Simulation summary

compound	case	theory	remark	ΔE$_{B}$(O 1s, initial state) with respect to the pristine-film O average [eV]	initial-state O 1s core-level shift (CLS) from the same atom's binding energy in the pristine structure [eV]
a-In–Ga–Zn–O with cation ratio In:Ga:Zn = 2:3:1	O atom (bonded to 1 In and 2 Ga; 2.72 Å from the defect) at an O vacancy (charge +2; the missing O was bonded to 2 Ga and 1 Zn; nearest metals Ga at 1.7 Å, Ga at 2.3 Å, Zn at 2.5 Å, Ga at 3.4 Å and Zn at 3.7 Å)	DFT-r2SCAN	not checked against measurements; a learned potential made the glass; includes a lasting rearrangement of the glass; without the cell's charged background, about 0.2 eV higher per unit of positive charge; with the core hole its sign may differ	0.31	-0.21
a-GaZnO (Ga:Zn = 1:5)	O atom (neighbours Zn at 1.95 Å (which has 3 O), Zn at 1.97 Å (4 O), Zn at 2.05 Å (4 O), Zn at 2.10 Å (4 O); 2.95 Å from the defect) at an O vacancy holding one H (charge +1; as H on metal; the missing O was bonded to 2 Ga and 1 Zn; nearest metals Ga at 1.9 Å, Ga at 2.0 Å, Zn at 2.6 Å, Zn at 3.0 Å and Zn at 3.4 Å)	DFT-r2SCAN	not checked against measurements; a learned potential made the glass; without the cell's charged background, about 0.2 eV higher per unit of positive charge; with the core hole its sign may differ	0.45	0.48